Simulation summary

| crystal | symmetry | case | functional | remark | result |
|---|---|---|---|---|---|
| 4H-SiC | - | point defect Pd(Si), Si_h site, net magnetic moment 3 μB when the charge is -1 and 2 μB when it is -2 | HSE06 | from an extrapolated curve; such barriers missed their lab check, and real ones can be far lower | ΔEb for electron capture, q = -1 (classical, from potential energy curves along the configuration coordinate) 0.10 eV |
| monoclinic HfO2 | #14 | point defect C(O), 3-coordinate O site, mean O–Hf bond length 2.08 Å, spin-only moments 0 μB (charge +2) and 1 μB (charge +1), charge +2 in a higher-lying local minimum | DD-r2SCAN | one charge is never the lowest (negative U); the spin is unsure; a lower electronic state was found; from an extrapolated curve; such barriers missed their lab check, and real ones can be far lower | ΔEb for electron capture, q = +2 (classical, from potential energy curves along the configuration coordinate) 1.17 eV |
| Si-I | - | F(i)-Au(Si) pair, μ_tot(q = +2) = 0 μB, μ_tot(q = +1) = 1 μB | HSE06 | it has rearranged away from the named sites; from an extrapolated curve; such barriers missed their lab check, and real ones can be far lower | ΔEb for electron capture, q = +2 (classical, from potential energy curves along the configuration coordinate) 2.34 eV |
| beta-Si3N4 | P63/m | Nb on Si's site, net spin 0 μB at charge -3 and 1 μB at charge -4, in a metastable form at charge -3 | r2SCAN | one charge is never the lowest (negative U); an unsure charge correction; such barriers missed their lab check, and real ones can be far lower | ΔEb for electron capture, q = -3 (classical, from potential energy curves along the configuration coordinate) 0.00 eV; electron capture barrier from Marcus theory (initial charge state -3) 0.00 eV |